First-principles data

DFT-r2SCAN predicts that the (0001) surface of ZrAuZn4 (P6/mmm) (ending in Au over 2 Zn) has a vacuum work function of 3.88 eV. DFT-r2SCAN predicts that copper dissolved at low concentration in cubic Sc6In2O (Fm-3m, #225) (remark: it replaces In; with a chemical potential of -1.53 eV for the replaced atom) has an enthalpy of solution from the pure element of 0.04 eV. DFT-r2SCAN predicts that the (101) face of monoclinic ordered GeTe0.2Se0.8 (C2/m, #12) (Ge5TeSe4 termination above Ge5TeSe4) has a calculated Eg(surface) of 0.18 eV. r2SCAN+rVV10 predicts that a random solid solution of Ni0.75Pt0.25Te2 (P-3m1, #164) has an average platinum–tellurium nearest-neighbour (NN) separation of 2.68 angstrom and an average nickel–tellurium nearest-neighbour (NN) separation of 2.59 angstrom.